monoclinic ordered Ta0.25Nb0.75As0.5P0.5 [Cm] by GGA-PBEsol → near-Fermi-level density of states (DOS, window half-width ≈ 0.2 eV) 0.168 states/eV per atom
tetragonal GeAlAsSe [P4/mmm] by GGA-PBE → near-Fermi-level density of states (DOS, window half-width ≈ 0.2 eV) 0.201 states/eV per atom, Fermi velocity averaged over the Fermi surface 9.378 10⁵ m/s, Hill shear modulus 48.02 GPa, modulus of elasticity (Hill average) 117.2 GPa, elastic tensor component C11 138.8 GPa, elastic tensor component C12 50.75 GPa
monoclinic TaSi3C2Ge2 [Pm], +0.8% uniaxial strain along [100] by PW91 → near-Fermi-level density of states (DOS, window half-width ≈ 0.2 eV) 0.175 states/eV per atom
Ti2SSe3, sheet, +0.75% uniaxial strain in its plane, at right angles to a shortest lattice vector by GGA-PBEsol (remark: doubtful) → near-Fermi-level density of states (DOS, window half-width ≈ 0.2 eV) 0.234 states/eV per atom
HfMoS2Te2 [P3m1] by SCAN → near-Fermi-level density of states (DOS, window half-width ≈ 0.2 eV) 0.348 states/eV per atom
tetragonal Fe6PtGe [P4/mmm], -1.6% uniaxial strain along [001] by GGA-PBE → near-Fermi-level density of states (DOS, window half-width ≈ 0.2 eV) 0.757 states/eV per atom, electron spin polarization in an energy window around EF -31.23 %, largest atomic spin magnetic moment 2.612 μ_B, E_strain 0.438 meV/atom, σ (uniaxial, tension positive) -0.758 GPa
trigonal Fe3Co2Pt [P-3m1] by GGA-PBE → near-Fermi-level density of states (DOS, window half-width ≈ 0.2 eV) 1.015 states/eV per atom, electron spin polarization in an energy window around EF -73.06 %, largest atomic spin magnetic moment 2.800 μ_B
trigonal TaWSe3Te [P3m1], +2% uniaxial strain along [1-100], other dimensions held by rev-vdW-DF2 → near-Fermi-level density of states (DOS, window half-width ≈ 0.2 eV) 0.562 states/eV per atom, E_strain 3.644 meV/atom, σ (uniaxial, tension positive) 2.820 GPa
trigonal HfSeTe [P-3m1] by LDA → near-Fermi-level density of states (DOS, window half-width ≈ 0.2 eV) 0.316 states/eV per atom
calcite-type ferric borate, no spin by GGA-PBEsol → near-Fermi-level density of states (DOS, window half-width ≈ 0.2 eV) 0.880 states/eV per atom, total energy with respect to the ferromagnetically initialised solution 103.3 meV per Fe atom
orthorhombic VPtNi [Imm2], -3.6% biaxial strain in the (010) plane by GGA-PBEsol → near-Fermi-level density of states (DOS, window half-width ≈ 0.2 eV) 0.766 states/eV per atom, Fermi velocity averaged over the Fermi surface 3.964 10⁵ m/s
CoNiGeSi [Pm], +2% uniaxial strain along [001], other dimensions held by rSCAN → near-Fermi-level density of states (DOS, window half-width ≈ 0.2 eV) 0.345 states/eV per atom